Calculated properties

Cu5Cd2Al (I4/mmm) by DFT (PBEsol) → density of states within about 0.2 eV of the Fermi level 0.236 states/eV per atom, shear modulus (Hill average) 44.13 GPa, Young's modulus (Hill average) 118.5 GPa, elastic constant C11 205.6 GPa, elastic constant C12 50.82 GPa, elastic constant C13 116.6 GPa
BaAu2 (P6/mmm, #191), using the BaGe2 cell parameters by DFT (r2SCAN) → density of states within about 0.2 eV of the Fermi level 0.452 states/eV per atom, elastic constant C11 122.7 GPa, elastic constant C12 128.6 GPa, elastic constant C13 38.70 GPa, elastic constant C33 59.15 GPa, elastic constant C44 12.81 GPa
TaPt3 (Pm-3m) by DFT-LDA → density of states within about 0.2 eV of the Fermi level 1.301 states/eV per atom, mean Fermi velocity 2.508 10⁵ m/s, shear modulus (Hill average) 89.46 GPa, Young's modulus (Hill average) 245.1 GPa, elastic constant C11 428.5 GPa, elastic constant C12 257.4 GPa
InGaSe3 (R3m, #160) by rev-vdW-DF2 → density of states within about 0.2 eV of the Fermi level 0.202 states/eV per atom
tetragonal Pt2Si by DFT (PBEsol) → density of states within about 0.2 eV of the Fermi level 0.249 states/eV per atom, mean Fermi velocity 10.48 10⁵ m/s
Ti2Nb5 (R-3m, #166) by MS0 → density of states within about 0.2 eV of the Fermi level 1.662 states/eV per atom
CrMn2Co (Fm-3m) by DFT-LDA (remark: doubtful) → density of states within about 0.2 eV of the Fermi level 0.641 states/eV per atom, mean Fermi velocity 2.748 10⁵ m/s, spin polarisation near the Fermi level 30.24 %, largest spin moment on one atom 1.989 μB, magnetocrystalline anisotropy (positive for an easy axis) 0.000 meV/atom, magnetocrystalline anisotropy per volume (positive for an easy axis) 0.000 MJ/m³
Ti4GeC2Se (P-6m2), on the lattice of Ti4SnC2Se by DFT (r2SCAN) → density of states within about 0.2 eV of the Fermi level 0.428 states/eV per atom